PdGa2 (space group Fm-3m) / r2SCAN / ρ_calc 7.87 g/cm3 / ΔE vs. competing phases 20 meV/atom / cohesive energy 3.70 eV per atom / Fermi-level density of states 0.35 per eV per atom
Nb3Bi2Te5 (space group I-43m), temperature: 600, bands: hse06, carriers: electrons, doping: 19 / phonons at Γ and the response to a field (r2SCAN+rVV10) / low-frequency dielectric constant used as input to AMSET 27.8 / effective polar optical phonon energy 19 meV
AlHfSi (space group Cmcm) / a learned potential, on a structure that the potential relaxed and DFT didn't / equilibrium volume V_0 from ML force field relaxation only (no DFT relaxation) 16.91 A^3/atom / MLIP formation energy (MLIP-relaxed structure, no DFT relaxation) -0.504 eV per atom / energy relative to competing phases from a machine-learning potential, on a geometry optimized with the potential but not with DFT 73 meV/atom
osmium disilicide (space group Cmce), temperature: 900, bands: hse06, carriers: electrons, doping: 19 / strained cells' levels (r2SCAN, without spin-orbit coupling) / deformation potential Ξ of the conduction band 6.7 eV